- ferroelectric LiNbO3 (R3c), Fe on Li's site: r2SCAN Bader charge of the Fe atom in charge state +7 2.01 e, Bader charge of the Fe atom in charge state +4 1.99 e, Bader charge of the Fe atom in charge state +2 1.88 e, Bader charge of the Fe atom in charge state +1 1.55 e, Bader charge of the Fe atom in charge state 0 1.38 e, Bader charge of the Fe atom in charge state -1 1.30 e